At the DFT (PBEsol) level, cubic Rh$_2$P (rhodium phosphide) (Fm$\bar{3}$m) (remark: not checked against measurements) shows a square of the Drude plasma energy, (ħω_p)² of 46.3 eV².

According to DFT (PBEsol), L12 TaIr$_3$ (Pm$\bar{3}$m) (remark: not checked against measurements) has a square of the Drude plasma energy, (ħω_p)² of 29.1 eV².

At the DFT (PBEsol) level, C15 Al2Ca (Fd-3m) (remark: not checked against measurements) shows a square of the Drude plasma energy, (ħω_p)² of 34.5 eV².

According to DFT (PBEsol), γ-TiAl (P4/mmm) (remark: not checked against measurements) has a square of the intraband plasma energy along the a axis of 26.0 eV² and a (ħω_p,c)² of 21.1 eV².

According to DFT (PBEsol), tetragonal YRu$_2$Si$_2$ (yttrium ruthenium silicide) (I4/mmm) (remark: not checked against measurements) has a square of the intraband plasma energy along the a axis of 17.8 eV² and a (ħω_p,c)² of 31.5 eV².

According to r2SCAN + spin-orbit coupling, rock-salt SnAs (remark: not checked against measurements) has a square of the Drude plasma energy, (ħω_p)² of 76.9 eV².

According to RPBE, D019 Al$_3$Y (P6$_3$/mmc) (remark: not checked against measurements) has a square of the intraband plasma energy along the a axis of 11.8 eV² and a (ħω_p,c)² of 30.1 eV².

At the r2SCAN + spin-orbit coupling level, tetragonal LaOs$_2$Si$_2$ (lanthanum osmium silicide) (I4/mmm) (remark: not checked against measurements) shows a square of the intraband plasma energy along the a axis of 11.1 eV² and a (ħω_p,c)² of 26.6 eV².

At the RPBE level, B2 IrAl (remark: not checked against measurements) shows a square of the Drude plasma energy, (ħω_p)² of 18.9 eV².

According to DFT (PBEsol), alpha-Ta (remark: not checked against measurements) has a square of the Drude plasma energy, (ħω_p)² of 82.9 eV².

At the DFT (PBEsol) level, CsCl-type ScAg (remark: not checked against measurements) shows a square of the Drude plasma energy, (ħω_p)² of 25.3 eV².

At the RPBE level, NiAs-type CuSn (remark: not checked against measurements) shows a square of the intraband plasma energy along the a axis of 67.3 eV² and a (ħω_p,c)² of 53.4 eV².